Calculated properties

the aqueous species Zr(C₇H₄O₃)(H₂O)₆²⁺ (square antiprismatic, singlet, ligand bound by 1 carboxyl O and 1 phenolic O; ligand, in any protonation state: salicylate) was studied in ωB97M-V/SMD//B3LYP-D4 with 12 explicit outer waters, where its total intrinsic atomic orbital charge on the outer waters equals 0.70 e.

aqueous [Pt(CH2N5)2(H2O)2] (square planar, singlet, ligand bound by 2 ring N; ligand, in any protonation state: 5-aminotetrazolate) was studied in ωB97M-V/SMD//B3LYP-D4 with 12 explicit outer waters, where its total intrinsic atomic orbital charge on the outer waters equals -0.01 e.

the aqueous [Mn(C₃H₃O₄)(H₂O)₄]⁺ ion (octahedral, sextet, ligand bound by 2 carboxyl O, protonated at carboxyl O; ligand, in any protonation state: malonate) was studied in ωB97M-V/SMD//B3LYP-D4 with 12 explicit outer waters, where its total intrinsic atomic orbital charge on the outer waters equals 0.35 e.

Within ωB97M-V/SMD//B3LYP-D4 with 12 explicit outer waters, the aqueous [Ni(C₃H₄N₂)₂(OH)(H₂O)₃]⁺ ion (octahedral, triplet, ligand bound by 2 ring N, protonated at ring N ×2; ligand, in any protonation state: pyrazole) is found to have a total intrinsic atomic orbital charge on the outer waters of 0.03 e.